Computed values

Q: What does LAK on r2SCAN geometries give for a Ga atom (bonded to 4 O; to 5 O without the defect; 3.48 Å from the defect) at an O vacancy holding two H (charge +2; as one H on metal and a hydroxyl; the missing O was bonded to 2 Ga and 2 Zn; nearest metals Ga at 1.7 Å, Ga at 2.3 Å, Zn at 2.4 Å, Zn at 2.5 Å and Ga at 3.5 Å) in amorphous ternary oxide containing gallium and zinc in a mole ratio of 2 to 1 (remark: such values missed their lab check; a learned potential made the glass)?
A: The C_Q(⁷¹Ga) is 19.4 MHz.